O3 Pb1 Ta1 [Pm-3m] | LDA (VWN) | average DOS within approximately ±0.2 eV of the Fermi level: 0.427 states/eV per atom